We ran PBEsol ΔSCF on r²SCAN+rVV10 geometries on a surface Ga atom (bonded to 4 O, and to Cl of the adsorbate; 2.0 Å below the adsorbate-free surface's top heavy atom) beside reacted SiCl4 (split into Cl3Si (on O) and Cl (on Ga)) on amorphous InGaZnO4 with 6.9 OH per nm² (coverage 0.86 per nm²) (remark: its lab check passed, but had no case like this; one small patch, and a learned potential made the glass; the surface is metastable, as it has a lower form; other products may be lower) and found that its Ga 2p3/2 BE shift from the substrate signal is 0.27 eV.